First-principles data

Formula	Space group	Case	Theory	Result
HfVSe4	C2/m, no. 12	ultrathin sheet, 1-layer-thick film	PBE	vacuum work function 5.46 eV
YAl2N3	Cmc21, no. 36	(110) surface, 5.0 Å thick	HSE06	ionisation energy 4.06 eV